{"formula": "CSScY", "sg": "#160", "case": "Si_{C} defect, on 1 of 13 sublattice sites", "xc": "DFT-LDA", "remark": "doubtful: it includes the strain energy of another functional's geometry", "substitution energy E_sub [eV]": 0.9}